Simulation summary

With OFR2, we obtain for Zr5W (space group #12) a volume of 21 Å³/atom.
With MS2, we obtain for RhMn (space group #221) (at the lattice parameters of RhGa) a density of states within about 0.2 eV of the Fermi level of 0.653 states/eV per atom, a mean Fermi velocity of 4.599 10⁵ m/s, a spin polarisation near the Fermi level of 80.43 % and a largest spin moment on one atom of 3.478 μB. In experiments on unstrained RhMn (tetragonal CuAu (L1_0) type, P4/mmm), the ordered moment is 2.3 μB (for Mn, 77 K, neutron diffraction).